Simulation summary

r2SCAN+rVV10 run on TmIn3(110) (Pm-3m) on top of ZnS(110) (F-43m) (remark: this method failed a lab check: work of separation) finished: work of separation = 1.04 J/m²
r2SCAN+rVV10 run on NbSe2(0001) (P6_3/mmc) on top of TaAs2(20-1) (C2/m) finished: work of separation = 0.610 J/m², shortest distance across = 2.64 Å, contact potential = 0.536 eV